Calculated properties

polar o-HfO2 co-doped on the cation sublattice with Mg (3.12%) and Ta (6.25%) (no applied stress, one quasirandom Hf29Ta2MgO64 supercell, single-domain homogeneous reversal, Pbcm-mediated, O crossing from one side of the cation planes to the other) was studied in r2SCAN+rVV10 (remark: not checked against measurements), where its activation barrier for ferroelectric switching equals 163.0 meV per formula unit, its energy of the polarization-reversed state with respect to the starting state, for a fixed dopant arrangement equals -1.2 meV per formula unit and its ferroelectric polarization P_s along c, half of the total reversal 2P_s equals 68.6 μC cm⁻². A Ga atom (bonded to 4 O; to 5 O without the defect; 3.94 Å from the defect) at an O vacancy (charge +2; the missing O was bonded to 3 In and 1 Ga; nearest metals Ga at 2.3 Å, In at 2.6 Å, In at 2.6 Å, In at 2.6 Å and Zn at 2.7 Å) in amorphous In-Ga-Zn oxide (In:Ga:Zn = 4:1:1) was studied in r2SCAN meta-GGA (remark: not checked against measurements; a learned potential made the glass; without the cell's charged background, about 0.2 eV higher per unit of positive charge; with the core hole its sign may differ), where its initial-state Ga 1s core-level binding energy shift relative to the Ga average in the defect-free film equals 0.24 eV and its initial-state contribution to the Ga 1s binding energy shift, referenced to the same atom with no defect present equals 0.12 eV. Within LAK with a full core hole on r2SCAN geometries, an O atom (neighbours Zn at 1.86 Å (which has 4 O), In at 2.04 Å (6 O), In at 2.05 Å (5 O)) in non-crystalline In–Ga–Zn oxide with [In]:[Ga]:[Zn] = 4:2:3 (sample 6, generated by quenching, no defect introduced, smeared by 1 eV, energy axis anchored to the peak position measured for ZnO) (remark: not checked against measurements; a learned potential made the glass) is found to have a σ_peak (O K-edge absorption, 1st of 4 peaks) of 1.10 Mb, an oxygen K-edge photoabsorption cross section at peak 2 of 4 of 0.75 Mb, a σ_abs at the 3rd of 4 O K-edge peaks of 0.78 Mb and an O K-edge absorption cross section at the 4th of 4 peaks of 0.44 Mb. An O atom (in CO; bonded to C) of reacted CO (inserted into a surface Si-N bond) on amorphous Si3N4 surface with F and NH densities of 4.3 and 4.3 nm⁻², respectively (adsorption density 0.86 nm⁻²) was studied in r2SCAN ΔSCF on r2SCAN+rVV10 geometries (remark: its lab check passed, but had no case like this; one small patch, and a learned potential made the glass; the surface is metastable, as it has a lower form; other products may be lower), where its O 1s core-level binding energy (CLBE, from the surface's pre-adsorption vacuum level, aligned to one measured peak) equals 535.91 eV. Within ωB97M-V/SMD//B3LYP-D4 with no outer waters, Co(H3SiO4)2(H2O)4⁺ (aq) (octahedral, singlet, ligand bound by 2 O, protonated at O ×6; ligand, in any protonation state: silicate) is found to have an energy of the highest occupied molecular orbital of -10.760 eV, an E(LUMO) (may correspond to a diffuse state) of -0.469 eV, an implicit-solvent free energy of solvation of -390.2 kJ mol⁻¹ and a dipole moment about the center of mass of 14.61 D. An O atom (bonded to 2 Ga and 1 Zn; 3.23 Å from the defect) at an O vacancy (charge 0; the missing O was bonded to 1 Ga and 3 Zn; nearest metals Zn at 1.5 Å, Ga at 2.2 Å, Zn at 2.4 Å, Zn at 2.6 Å and Ga at 3.1 Å) in non-crystalline In–Ga–Zn oxide with [In]:[Ga]:[Zn] = 1:3:6 was studied in r2SCAN meta-GGA (remark: such values missed their lab check; a learned potential made the glass; it may ionize in a larger cell), where its ¹⁷O quadrupole coupling constant (C_Q) equals 4.28 MHz and its η_Q equals 0.74. Within ωB97M-V/SMD//B3LYP-D4 with 12 explicit outer waters, [Ru(C10H13N2O8)(H2O)] = [Ru(C10H12N2O8)(H2O)]⁻ + H⁺ in aqueous solution (ligand, in any protonation state: ethylenediaminetetraacetate) (remark: this method missed its lab check; the method's mean absolute error on like measurements is 1.6 log units; a structure keeps a stray imaginary mode) is found to have a pK_a at 25 °C of 1.1 and a standard free energy of reaction (ΔG°_r, 25 °C) of 6.5 kJ mol⁻¹. Within HSE06 hybrid DFT, a La_Zr-H_i pair in baddeleyite (zirconia) (charge -1, spin 1/2, about C1 symmetry, nucleus: Zr with 7 O at 2.06 to 2.28 Å, 3.58 Å from the atom with the most spin) (remark: hardly checked against measurements for such a metal; this charge is never the stable one; much of the isotropic part may be the PAW potential's error; the isotropic part is numerically unsure by about 3 MHz; the orbital term is left out, and may be large; the isotropic part lacks core polarization) is found to have an isotropic ⁹¹Zr HFCC of -9.31 MHz. an isolated Co adatom on Rh(111) under 3% biaxial tensile strain was studied in RPBE (remark: the same calculation in r2SCAN+rVV10 missed its lab check on metal adatoms), where its adatom adsorption energy, E_ads = E(slab+atom) − E(slab) − E(atom) equals -3.354 eV. NiCl2* → NiCl* + Cl* over Ni-terminated δ-Ni2Si(100) (axes b < a < c) in the presence of 9.6 O per nm² (surface cell area 1.05 nm²) was studied in harmonic transition-state theory on r2SCAN+rVV10//rev-vdW-DF2 (remark: the same calculation in rev-vdW-DF2 missed its lab check on clean surfaces' barriers; the layer has a lower arrangement that the search missed; the barrier may be too high, as the path starts above the reactants' lowest state; the surface itself rearranges; the layer rearranges into a higher form than its reference, and a lower one may exist; may include a further rebuilding of the surface; the saddle is mainly another motion than the bond's breaking), where its log10 of the reactive sticking probability at 300 °C, assuming no blocking by the layer equals 0.0. the gas-phase protolysis SiH(N(CH3)2)3 + HCl → SiHCl(N(CH3)2)2 + HN(CH3)2 was studied in ωB97X-D3(BJ), where its length of the newly formed Si–Cl bond in the first product equals 2.08 Å, its Mayer bond order (MBO) of the newly formed Si–Cl bond in the first product equals 1.10, its charge on Si in the first product from Hirshfeld population analysis equals 0.40 e, its d(H–N) of the new bond in the second product equals 1.01 Å and its BO_Mayer(H–N) of the new bond in product 2 equals 0.98. the Mo adatom on the Mo/Si-terminated (103) surface of C11b MoSi2 (unreconstructed) was studied in DFT (PBEsol) (remark: the same calculation in r2SCAN missed its lab check on pure metals' adatoms; its lowest form is Mo on Si's site plus Si adatom; a lower path may exist; this ideal face wouldn't be stable in equilibrium), where its energy barrier to migration at right angles to [010] equals 1.52 eV and its E_TS − E(unreconstructed defect) for migration across [010] equals 0.73 eV. Within BEEF-vdW on rev-vdW-DF2 geometries, an ordered monolayer of the carboxylic acid C19H38O2 (R-COOH → RCOO* + H*, R = octadecyl, H* on a surface anion) on adsorbate-free RuO2(110) (remark: not checked against measurements; r2SCAN+rVV10's magnetism here may be an artefact; a small difference, which magnifies errors; at one density or more, without spin, though the layer may be magnetic) is found to have an energy change per molecule added on taking the packing density from 2.55 to 3.40 per nm² (negative if energy is released) of -2.3 eV. the dissociation of adsorbed HCHO into adsorbed HCO and H on Ru(0001) with 1.3 preadsorbed ethylbenzene molecules per nm² (1.59 nm² cell, PhEt: ethylbenzene) was studied in rev-vdW-DF2 (remark: this method missed its lab check on clean surfaces' barriers; an adsorbed state may be short-lived), where its reverse reaction barrier with respect to separately adsorbed products equals 0.60 eV. Within RPBE//r2SCAN+rVV10, a neutral Te atom on As's site in clean GaAs(110) (1.35 nm² cell) (remark: r2SCAN+rVV10 missed its lab check; may include the trapping of the dopant's carrier) is found to have a surface segregation energy from the 6th atomic layer, negative if favorable of -1.02 eV, a 6th-to-2nd-layer segregation energy, negative when segregation is favoured of -0.45 eV, a subsurface segregation energy from layer 6 to layer 3, negative if favored of -0.36 eV and an energy change on moving the atom from the sixth to the fourth layer of -0.19 eV. Within RPBE//r2SCAN+rVV10, the reaction F(g) → F(surface) on rearranged form of bare C54-TiSi2(001), after adsorbing 0.6 F per nm² (1.57 nm² cell) (remark: not checked against measurements; a rebuilt layer, which a real surface needn't reach) is found to have a mean energy of reaction for building up this coverage from zero of -4.92 eV.